Computed values

r²SCAN predicts that a Zn atom (bonded to 4 O; 2.69 Å from the defect) at an O vacancy (charge +2; the missing O was bonded to 1 In and 2 Ga; nearest metals Ga at 2.4 Å, Zn at 2.7 Å, Ga at 2.7 Å, In at 2.8 Å and Zn at 2.8 Å) in non-crystalline InGaZnO$_{4}$ formed by cooling at 3 kelvin per picosecond (remark: not checked against measurements; a learned potential made the glass; without the cell's charged background, about 0.2 eV higher per unit of positive charge; with the core hole its sign may differ) has an initial-state Zn 1s binding-energy shift (relative to its element's mean in the defect-free film) of 0.33 eV and an initial-state Zn 1s binding-energy shift (relative to the same atom without the defect) of 0.10 eV.
HSE06 gives K$_\text{Hf}$ in monoclinic hafnia a distance from the K atom to its nearest neighbour, O (charge -3) of 2.30 Å and a displacement of the K atom from the lattice site (charge -3) of 0.11 Å.
transition-state theory on r²SCAN+rVV10 predicts that tetrakis(dimethylamido)hafnium adsorbed on a full inhibitor layer of butylphosphonic acid (bound by BuPO3H2 + H* → PC4H10O3* + H2; 5.1 per nm²) on Si(100)-(2×1), with one H on each dimer atom (1.18 nm² cell, gas at 10 Pa) (remark: not checked against measurements; with estimated vibrations) has a log10 of the equilibrium fractional coverage by the intact molecule, ignoring reactions (250 °C) of -7.9.
r²SCAN gives a Zn atom (bonded to 4 O; 3.58 Å from the defect) at an O vacancy (charge +2; the missing O was bonded to 3 In and 1 Zn; nearest metals In at 2.3 Å, Zn at 2.5 Å, In at 2.7 Å, In at 3.2 Å and In at 3.3 Å) in amorphous In-Zn mixed oxide with a molar In-to-Zn ratio of 1:2 (remark: not checked against measurements; a learned potential made the glass; without the cell's charged background, about 0.2 eV higher per unit of positive charge; with the core hole its sign may differ) an initial-state Zn 1s binding-energy shift (relative to its element's mean in the defect-free film) of -0.32 eV and an initial-state Zn 1s binding-energy shift (relative to the same atom without the defect) of -0.15 eV.
r²SCAN+rVV10//rev-vdW-DF2 gives C$_{2}$H$_{4}$ on the (111) surface of rhodium precovered with 4.0 CH species per nm² (surface cell area 1.01 nm²) (remark: the same calculation in rev-vdW-DF2 missed its lab check on clean surfaces; the slab's lower magnetic state isn't used) an adsorption energy (negative if bound) of -1.29 eV and a change in adsorption energy from the clean surface (positive if weaker) of 0.21 eV.
transition-state theory on ωB97M-V//r²SCAN+rVV10 gives the reaction [C4H8O]H* + Ru(EtCp)2 → [C4H8O]Ru(EtCp)* + EtCpH (Ru(EtCp)2 = bis(ethylcyclopentadienyl)ruthenium) at a full inhibitor layer of butanal (bound by butanal + H* → C4H9O*; 3.0 per nm²), less one molecule per cell, on hydroxylated m-ZrO$_{2}$($\bar{1}$11) slab carrying 4.5 bridging OH per nm² (supercell area 1.33 nm², p$_{gas}$ = 10 Pa) (remark: not checked against measurements; an unconfirmed saddle; with estimated vibrations) a log10 of the rate constant of the reaction from the adsorbed state in s⁻¹ (250 °C) of -16.4.
r²SCAN+rVV10 predicts that a top Si atom (originally bonded to 4 O) carrying 2 HCOO (the surface has 2 H on its O atoms) on amorphous SiO2 with 1.4 free OH per nm² (1.45 nm² cell) (remark: another bridge of the slab opens too; one patch of a glass that a learned potential made; the site is in a strained three-membered ring; the surface is metastable, as it has a lower form) has a Bader charge of the Si atom of 3.35 e, a total Bader charge of the ligands of -1.65 e, an outward displacement of the Si atom of 0.73 Å, a length of the Si atom's shortest bond to the surface of 1.60 Å and a number of the Si atom's remaining bonds to the surface of 2.
PBE0-D3(BJ)//ωB97X-D3(BJ) gives the gas-phase ion-pair formation e⁻ + AlMe(OSiH3) → Al(OSiH3)⁺ + CH3⁻ + e⁻ (remark: not checked against measurements) a thermochemical threshold energy at 0 K of 10.37 eV.
optB88-vdW//r²SCAN+rVV10 predicts that the reaction MoF6 → MoF5* + F* at a full inhibitor layer of bis(dimethylamino)dimethylsilane (bound by SiMe2(NMe2)2 → SiC4H12N* + C2H6N*; 1.1 per nm²), less one molecule per cell, on clean (100)-oriented TiN surface (1.78 nm² supercell) (remark: not checked against measurements) has a reaction energy (from the separated reactants to the adsorbed products) of -6.53 eV.
r²SCAN on r²SCAN+rVV10 geometries gives one HCl molecule in amorphous Si$_{36}$N$_{22}$C$_{28}$H$_{54}$ (SiCN:H, [H] = 39 at.%) (most stable location in one simulation box, center-to-nearest-atom distance in undisturbed glass: 2.37 Å, shortest contact: H···N 2.00 Å) (remark: not checked against measurements; the glass is a bond-switching model; for the intact gas, which may also react with the glass) a solution energy (from the free gas, negative if bound) of -0.11 eV.
HSE06 on r²SCAN geometries gives an O atom (bonded to 3 In and 1 Zn; 2.50 Å from the defect) at an O vacancy (charge +2; the missing O was bonded to 3 In; nearest metals In at 1.9 Å, In at 2.1 Å, In at 2.6 Å, Zn at 2.9 Å and Zn at 3.3 Å) in amorphous In-Zn mixed oxide with a molar In-to-Zn ratio of 1:1 (remark: such values missed their lab check; a learned potential made the glass; the sign means little, as η is near 1) a quadrupole coupling C_Q of ¹⁷O of -3.18 MHz.
optB88-vdW//rev-vdW-DF2 gives the surface reaction CH$_{3}$CH$_{2}$C_ads → CH$_{3}$CHC_ads + H_ads on single-crystal Ru(10$\bar{1}$1) (remark: not checked against measurements) a reaction energy (each species adsorbed separately) of 0.06 eV.
PBEsol + non-self-consistent spin-orbit coupling on rescaled r²SCAN geometries gives a free-standing 0.44 nm thick (100) film of Ru2Si (Pnma) (10 atomic layers, both faces Ru-terminated and cut 0.18 Å above the next Si layer) (remark: functionals differ widely on its moments) a density of states at the Fermi level of 1.27 states/(eV atom).
a collision-limit estimate on PBE0-D3(BJ) gives the gas-phase reaction Co(acac)(C2H4)2 → Co(acac)(C2H4) + C2H4 (acac: acetylacetonato) (remark: not checked against measurements; a ground state's spin is unsure; at the collision or kT/h limit) a log10 of an upper bound on the high-pressure rate constant in s⁻¹ (300 °C) of 13.1 and a log10 of an upper bound on the high-pressure rate constant in s⁻¹ (400 °C) of 13.1.
ωB97M-V//ωB97X-D3(BJ) predicts that the gas-phase dissociative ionization e⁻ + ZnMe(OH) → Zn(OH) + CH3⁺ + 2 e⁻ (remark: not checked against measurements) has a thermochemical threshold energy at 0 K of 13.00 eV.
ωB97M-V/SMD//B3LYP-D4 predicts that the third transition state in the aqueous cleavage of the Si-O bond of Si-OH at a corner of the cage Si4O6, whose other corners bear H (a cluster model of SiO2) by HF (3 further explicit waters, etchant at 1 mol/L, associative path; at this point: Si-O forms) has a Si-O Wiberg bond order (bond to the leaving group) of 0.46, an intrinsic atomic orbital charge on the central Si of 1.91 e, an intrinsic atomic orbital charge on the leaving O of -0.69 e and a Si-O Wiberg bond order (forming bond) of 0.06.
B2GP-PLYP-D3(BJ)//ωB97X-D3(BJ) gives gaseous CoO(OH) (name: hydroxooxocobalt) (remark: not checked against measurements) a vertical electron affinity of 2.10 eV, an adiabatic electron affinity of 2.14 eV and an anion vertical detachment energy of 2.94 eV.
HSE06 ΔSCF on r²SCAN+rVV10 geometries predicts that a C atom (in C2H5Al; bonded to 2 H, C and Al) of reacted AlEt3 (split into C2H5Al (on O) and 2 × C2H5 (on Al)) on bare alpha-Al$_{2}$O$_{3}$ (0001) (θ = 0.73 nm⁻²) (remark: its lab check passed, but had no case like this; other products may be lower) has a core-level C 1s binding energy (from the vacuum level of the adsorbate-free surface, calibrated to one measured line) of 288.13 eV.
r²SCAN + Landauer transport predicts that (011)-twinned MnP-type NiSi with Ni replaced by Cl at the twin boundary (3.01 solute atoms/nm²) (remark: this method missed its lab check on pure metals' clean boundaries; may not be converged) has a specific resistance added to the clean boundary's of 0.72 fΩ m², a specific resistance of 2.56 fΩ m², a mean electron reflection probability of 59.1 % and a Landauer conductance per area of 0.2306 ×10¹⁵ S/m².
scalar-relativistic MP2 predicts that an isolated neutral As–Y atom pair (b = 0 trajectory on the lowest electronic state found, as a function of relative translational energy) (remark: not checked against measurements; less sure, as one determinant describes the pair poorly) has a distance of closest approach (at 30 eV) of 1.406 Å.
HISS gives H interstitial near the amorphous Al$_{2}$O$_{3}$/amorphous In$_{3}$GaZn$_{2}$O$_{8}$ interface (2.3 Å deep in the amorphous Al$_{2}$O$_{3}$ measured from interface #1, number of bonds: 1 to O for charge +1 e, 1 to Ga and 1 to In for charge -1 e) (remark: one site in one model; one charge is only metastable; its depth differs with its charge; the same calculation in HSE06 missed its lab check) a transition level above valence band of amorphous In3GaZn2O8 (+1/-1) of 3.84 eV.
HSE06 on r²SCAN+rVV10 geometries predicts that P21/c-phase ZrO$_{2}$ with 12.5% of cation sites Al, 6.25% of cation sites Ge and 3.12% of O sites vacant to compensate charge (cell and ions relaxed to zero stress, single Zr$_{26}$Al$_{4}$Ge$_{2}$O$_{62}$ SQS cell) (remark: not checked against measurements; the polar phase is strongly distorted) has a highest filled level relative to the polar Pca21 phase's (aligned at the anions) of 0.10 eV and a lowest empty level relative to the polar Pca21 phase's (aligned at the anions) of -0.13 eV.
r²SCAN ΔSCF on r²SCAN+rVV10 geometries gives a surface Ir atom (bonded to 9 Ir, and to O of the adsorbate; 0.1 Å above the adsorbate-free surface's top heavy atom) beside intact adsorbed HCOOH on bare Ir(111) (coverage 0.98 per nm²) a core-level Ir 4f7/2 binding energy (from the Fermi level, calibrated to one measured line) of 60.68 eV, a core-level Ir 4f7/2 binding-energy shift (relative to the substrate's own line) of -0.13 eV, an initial-state part of the Ir 4f7/2 shift (relative to the substrate's own line) of -0.16 eV and a final-state (screening) part of the Ir 4f7/2 shift (relative to the substrate's own line) of 0.03 eV.
ωB97M-V//ωB97X-D3(BJ) predicts that gaseous Ta(allyl)Cl4 (name: (allyl)tetrachlorotantalum) has a Ta 5d share of the extra electron's orbital in the relaxed anion of 64 %, a Cl 3p share of the extra electron's orbital in the relaxed anion of 18 %, a C 2p share of the extra electron's orbital in the relaxed anion of 8 %, a H 1s share of the extra electron's orbital in the relaxed anion of 4 %, a share of the extra electron's orbital in the relaxed anion that lies outside the free atoms' occupied shells of 6 % and a root-mean-square radius of the extra electron's orbital in the relaxed anion of 1.8 Å.
B2GP-PLYP-D3(BJ)//ωB97X-D3(BJ) predicts that gaseous Mo(PH3)⁻ (sextet, anion of: (phosphine)molybdenum) (remark: the quartet is spin-contaminated, so the true gap may differ much; the ion is at best metastable) has an electronic energy of the quartet relative to the sextet of 0.36 eV.
r²SCAN+rVV10 gives the reaction NH3(g) + C2H5* → NH2* + C2H6(g) (exchange with a surface group; the molecule's H atom bonds to the surface group's C atom, and the rest of the molecule stays on the surface) at a surface Ga atom on otherwise bare GaN(11$\bar{2}$0) (H* on an N next to the site, 1.14 nm² cell) (remark: not checked against measurements) an adsorption energy before reaction (negative if bound) of -1.46 eV, a reaction energy (from the separated reactants to the separated products) of -0.51 eV, a reaction energy (from the separated reactants to the adsorbed products, before desorption) of -0.90 eV and a desorption energy of the gaseous product of 0.39 eV.
harmonic transition-state theory on RPBE//rev-vdW-DF2 predicts that the H-loss step SiH$_{3}$* → SiH$_{2}$* + H* on the ScSi(010) slab (Sc/Si-terminated, bulk cell edges c < a < b) (remark: the program warned about an electronic state) has a log10 of the backward rate constant in s⁻¹ (300 °C, per site at unit coverages) of 8.8.
RPBE//rev-vdW-DF2 gives the reaction Al(N(CH3)2)3Br* → Al(N(CH3)2)3* + Br* on Al-terminated Al3Ta(110) an activation barrier from the adsorbed reactant of 0.43 eV.
transition-state theory on ωB97M-V//r²SCAN+rVV10 gives the reaction [C4H10O3Si]H* + HfCl4 → [C4H10O3Si]HfCl3* + HCl at a full inhibitor layer of butyltrihydroxysilane (bound by Si(nBu)(OH)3 + NH2* → SiC4H11O3* + NH3; 3.4 per nm²) on amorphous Si3N4 with 4.3 NH2 and 4.3 NH per nm² (1.16 nm² cell, gas at 10 Pa) (remark: not checked against measurements; from a constrained structure, not a true saddle; its edge-sharing tetrahedra may be unusually reactive; one patch of a glass that a learned potential made; the slab has a lower form; the top may be a constrained point on the way into the layer; with estimated vibrations) a log10 of the net rate per site in s⁻¹, ignoring competing reactions (150 °C) of 3.2, a log10 of the net rate per site in s⁻¹, ignoring competing reactions (250 °C) of 3.7 and a log10 of the net rate per site in s⁻¹, ignoring competing reactions (350 °C) of 3.2.
HISS predicts that H interstitial near the amorphous HfO$_{2}$/amorphous InGaZn$_{4}$O$_{7}$ interface (on the a-InGaZn$_{4}$O$_{7}$ side, 5.8 Å from interface 1, bonds: 1 O at charge +1, 1 In at charge -1, Fermi level at the valence band maximum of a-InGaZn$_{4}$O$_{7}$, chemical potential from H$_{2}$ molecules) (remark: one site in one model; not checked against measurements) has a formation energy (charge +1) of -3.20 eV and a formation energy (charge -1) of 4.30 eV.
rev-vdW-DF2 predicts that a parallel bilayer of WSe2 sliding from AbA BcB to AbA CaC stacking (under a vertical pressure of 1 GPa, sites lettered from the bottom, anions in capitals) (remark: not checked against measurements; sensitive to the choice of valence shells) has an energy of a shear domain wall (Frenkel-Kontorova model) of 1.124 eV/nm, an energy of a tensile domain wall (Frenkel-Kontorova model) of 1.757 eV/nm and a width of a tensile domain wall (Frenkel-Kontorova model) of 5.37 nm.
PBEsol gives S$_\text{i}$ in molybdenum (Mo) (Im$\bar{3}$m, #229) (remark: not checked against measurements; may not be converged with the cell's size) a formation energy relative to that of S's most stable site of 2.77 eV.